First-principles data

* AlFI adsorbate on γ-phase TiAl(110) with Al termination: r2SCAN+rVV10//rev-vdW-DF2 (remark: the same calculation in rev-vdW-DF2 missed its lab check; the slab's lower magnetic state isn't used) reaction energy to form it from solid aluminum and gaseous HF, HI and H$_2$ -4.00 eV
* Ga on Al's site near the interface of amorphous Al2O3 on amorphous InGaZnO4, 1.8 Å into the amorphous Al2O3 from interface 1, at a site bonded to 4 O: HSE06 (remark: one site in one model; shallow levels aren't counted) q for E$_{VBM}$ ≤ E$_F$ ≤ E$_{CBM}$ in a-InGaZnO$_4$ 0.00 e
* an O vacancy with added N near the interface of amorphous HfO2 on amorphous InGa3Zn2O8, 0.7 Å into the amorphous InGa3Zn2O8 from interface 1: r2SCAN (remark: one site in one model; the glass itself may hold the carrier; includes a wider rearrangement of the stack; the same calculation in HSE06 missed its lab check) trap energy E$_T$ − E$_V$ for the +4/+3 transition, with respect to the a-InGa$_3$Zn$_2$O$_8$ valence band 1.14 eV, trap energy E$_T$ − E$_V$ for the +3/+2 transition, with respect to the a-InGa$_3$Zn$_2$O$_8$ valence band 1.37 eV
* bare amorphous HfO2, RuO4 adsorbed, 1.19 nm² cell, gas at 10 Pa: transition-state theory on HSE06-D3(BJ)//r2SCAN+rVV10 (remark: not checked against measurements; one patch of a glass that a learned potential made) log10 of the equilibrium fractional coverage by the intact molecule at 250 °C, ignoring reactions -1.8